LDA (VWN) predicts that Au [Im-3m] has a mean Fermi velocity of 14.18 10⁵ m/s.